Formula & Symmetry & Case & Functional & Remark & Result \\
\hline
Ir & Fm-3m & unsupported 1.16-nm-thick nanosheet with (100) faces, made, 6 atomic planes, ordered array of 6.7 O adatoms per nm² on the upper surface, at 300 K, current flow in the [001] direction & PBEsol on rescaled r2SCAN geometries & not checked against measurements & width-normalised ballistic conductance for a chemical potential shift of -0.2 eV 20.0 G₀/nm; width-normalised ballistic conductance for a chemical potential shift of -0.1 eV 19.7 G₀/nm; width-normalised ballistic conductance for a chemical potential shift of +0.1 eV 20.8 G₀/nm; width-normalised ballistic conductance for a chemical potential shift of +0.2 eV 20.6 G₀/nm \\
fragmentation of adsorbed Al(C2H5)2Cl into Al(C2H5)Cl and C2H5 adspecies on Al-terminated Al3Ta(110) & - & - & optB88-vdW//rev-vdW-DF2 & this method puts whole depositions too far uphill & reaction energy at infinite separation of the adsorbed species 0.22 eV \\
beta-ZrF4 (100) & - & reaction Zr(acac)2* + F* + Sn(acac)2(g) → Zr(acac)3* + SnF(acac)(g) at a top Zr atom (originally bonded to 6 F), cell area 1.54 nm² & r2SCAN+rVV10 & not checked against measurements; a state may be metastable; crowded by its periodic images & ligand uptake energy (negative = exothermic) 0.05 eV \\
a-InGaZnO4 (cooling rate 270 K/ps) & - & O atom (bonded to 1 In and 2 Ga at 1.86 to 2.14 Å), quenched structure 2, no defects & LAK on r2SCAN geometries & such values missed their lab check; a learned potential made the glass & ¹⁷O quadrupole coupling constant (C_Q) 4.90 MHz \\